First-principles data

1. indium arsenide/GaSb0.9375P0.0625 heterojunction, strained to InAs (001): HSE06 + spin-orbit coupling conduction band offset (second layer relative to the first layer) 0.829 eV, valence band offset (first layer relative to the second layer) -0.550 eV, theoretical band gap Eg of the first layer 0.300 eV, theoretical band gap Eg of the second layer 0.579 eV
2. AlSb/In0.375Al0.625As0.1875Sb0.8125 on In0.3125Ga0.6875Sb(001): HSE06 + spin-orbit coupling conduction band offset (second layer relative to the first layer) -0.227 eV, valence band offset (first layer relative to the second layer) -0.0761 eV, theoretical band gap Eg of the first layer 1.41 eV, theoretical band gap Eg of the second layer 1.10 eV
3. indium phosphide/Al0.5In0.5As heterojunction, strained to InAs (110): HSE06 + spin-orbit coupling conduction band offset (second layer relative to the first layer) 0.159 eV, valence band offset (first layer relative to the second layer) -0.187 eV, theoretical band gap Eg of the first layer 0.844 eV, theoretical band gap Eg of the second layer 0.816 eV
4. Ga0.25Al0.75As/Al0.5625Ga0.4375As0.75P0.25 heterojunction, strained to Al0.25Ga0.75As (001): HSE06 + spin-orbit coupling conduction band offset (second layer relative to the first layer) -0.0309 eV, valence band offset (first layer relative to the second layer) -0.0375 eV, theoretical band gap Eg of the first layer 1.97 eV, theoretical band gap Eg of the second layer 1.90 eV
5. Si0.09375Ge0.90625/Hg0.3125Zn0.6875S0.375Se0.625 on Ge(110): HSE06 + spin-orbit coupling (remark: this method failed a lab check: barrier for electrons) conduction band offset (second layer relative to the first layer) -0.476 eV
6. gallium arsenide/GaSb0.0625As0.9375 heterojunction, strained to AlAs0.875P0.125 (001): HSE06 + spin-orbit coupling conduction band offset (second layer relative to the first layer) -0.0558 eV, valence band offset (first layer relative to the second layer) -0.116 eV, theoretical band gap Eg of the first layer 1.31 eV, theoretical band gap Eg of the second layer 1.14 eV
7. Hg0.25Cd0.6875Mg0.0625Te/indium antimonide heterojunction, strained to MgTe (110): HSE06 + spin-orbit coupling (remark: this method failed a lab check: barrier for electrons) conduction band offset (second layer relative to the first layer) -0.196 eV
8. GaSb0.25As0.75/In0.4375Al0.125Ga0.4375As heterojunction, strained to GaAs (001): HSE06 + spin-orbit coupling conduction band offset (second layer relative to the first layer) -0.227 eV, valence band offset (first layer relative to the second layer) 0.288 eV, theoretical band gap Eg of the first layer 0.941 eV, theoretical band gap Eg of the second layer 1.00 eV
9. SrSn0.25Ti0.75O3/La0.5Bi0.5Al0.5Ga0.5O3 on SrTiO3(001): a dielectric-dependent hybrid + spin-orbit coupling (remark: this method failed a lab check: barrier for electrons) conduction band offset (second layer relative to the first layer) 0.860 eV
10. gallium nitride/Ga0.8125Al0.1875N heterojunction, strained to GaN (0001): HSE06 + spin-orbit coupling conduction band offset (second layer relative to the first layer) 0.202 eV, theoretical band gap Eg of the first layer 3.22 eV, theoretical band gap Eg of the second layer 3.57 eV
11. Ga0.0625In0.9375As/Al0.3125In0.6875As heterojunction, strained to InP (001): HSE06 + spin-orbit coupling conduction band offset (second layer relative to the first layer) 0.432 eV, valence band offset (first layer relative to the second layer) 0.225 eV, theoretical band gap Eg of the first layer 0.346 eV, theoretical band gap Eg of the second layer 1.00 eV
12. GaN/Al0.375Ga0.625N on Al0.75Ga0.25N(0001): HSE06 + spin-orbit coupling conduction band offset (second layer relative to the first layer) 0.443 eV, theoretical band gap Eg of the first layer 3.31 eV, theoretical band gap Eg of the second layer 4.10 eV
13. In0.5625Al0.4375As0.625P0.375/AlSb0.625As0.375 heterojunction, strained to In0.4375Al0.5625As (110): HSE06 + spin-orbit coupling conduction band offset (second layer relative to the first layer) 0.119 eV, valence band offset (first layer relative to the second layer) -0.564 eV, theoretical band gap Eg of the first layer 1.62 eV, theoretical band gap Eg of the second layer 1.17 eV
14. Ge0.4375Si0.5625/Ge0.75Si0.25 heterojunction, strained to Si (001): HSE06 + spin-orbit coupling conduction band offset (second layer relative to the first layer) 0.125 eV, valence band offset (first layer relative to the second layer) -0.333 eV, theoretical band gap Eg of the first layer 0.816 eV, theoretical band gap Eg of the second layer 0.608 eV
15. β-Ga2O3/β-In0.25Al0.75GaO3 heterojunction, strained to β-Ga2O3 (010): a dielectric-dependent hybrid + spin-orbit coupling conduction band offset (second layer relative to the first layer) 0.518 eV, theoretical band gap Eg of the first layer 5.04 eV, theoretical band gap Eg of the second layer 5.54 eV
16. ZnO/Mg0.0625Cd0.1875Zn0.75O on ZnO(0001): HSE06 + spin-orbit coupling conduction band offset (second layer relative to the first layer) -0.340 eV, theoretical band gap Eg of the first layer 2.47 eV, theoretical band gap Eg of the second layer 2.15 eV
17. β-Al0.75Ga1.25O3/β-Al0.75In0.25GaO3 on β-AlGaO3(−201): a dielectric-dependent hybrid + spin-orbit coupling conduction band offset (second layer relative to the first layer) -0.124 eV, theoretical band gap Eg of the first layer 5.99 eV, theoretical band gap Eg of the second layer 5.64 eV
18. In0.625Al0.1875Ga0.1875As0.875P0.125/indium phosphide heterojunction, strained to InP (001): HSE06 + spin-orbit coupling conduction band offset (second layer relative to the first layer) 0.106 eV, valence band offset (first layer relative to the second layer) 0.310 eV, theoretical band gap Eg of the first layer 0.968 eV, theoretical band gap Eg of the second layer 1.38 eV
19. Al0.5625In0.4375Sb/In0.4375Al0.5625As0.3125Sb0.6875 heterojunction, strained to Al0.5625In0.4375Sb (001): HSE06 + spin-orbit coupling conduction band offset (second layer relative to the first layer) -0.325 eV, valence band offset (first layer relative to the second layer) 0.0135 eV, theoretical band gap Eg of the first layer 1.12 eV, theoretical band gap Eg of the second layer 0.806 eV
20. In0.5625Al0.4375As0.75P0.25/In0.4375Al0.5625As0.75P0.25 heterojunction, strained to In0.25Ga0.75As (001): HSE06 + spin-orbit coupling conduction band offset (second layer relative to the first layer) 0.179 eV, valence band offset (first layer relative to the second layer) 0.0998 eV, theoretical band gap Eg of the first layer 1.57 eV, theoretical band gap Eg of the second layer 1.85 eV
21. GaAs/GaAs0.875Sb0.125 on In0.4Ga0.6As(001): HSE06 + spin-orbit coupling conduction band offset (second layer relative to the first layer) -0.0305 eV, valence band offset (first layer relative to the second layer) -0.0917 eV, theoretical band gap Eg of the first layer 0.850 eV, theoretical band gap Eg of the second layer 0.728 eV
22. Mg0.125Zn0.875Te/ZnTe0.875Se0.125 heterojunction, strained to ZnTe (001): HSE06 + spin-orbit coupling conduction band offset (second layer relative to the first layer) -0.163 eV, valence band offset (first layer relative to the second layer) -0.0234 eV, theoretical band gap Eg of the first layer 2.02 eV, theoretical band gap Eg of the second layer 1.84 eV
23. aluminum antimonide/gallium antimonide heterojunction, strained to GaSb (110): HSE06 + spin-orbit coupling conduction band offset (second layer relative to the first layer) -0.417 eV, valence band offset (first layer relative to the second layer) -0.422 eV, theoretical band gap Eg of the first layer 1.43 eV, theoretical band gap Eg of the second layer 0.593 eV; vs experimental value: the interface of GaSb with AlSb: conduction band offset = 0.487 eV (AlSb's edge is the higher, 300 K), valence band offset = 0.4 eV (in size, superlattice, photoemission)
24. Ga0.8125In0.1875As/AlSb0.375P0.625 heterojunction, strained to AlSb0.375P0.625 (001): HSE06 + spin-orbit coupling conduction band offset (second layer relative to the first layer) 0.232 eV, valence band offset (first layer relative to the second layer) 0.182 eV, theoretical band gap Eg of the first layer 0.985 eV, theoretical band gap Eg of the second layer 1.40 eV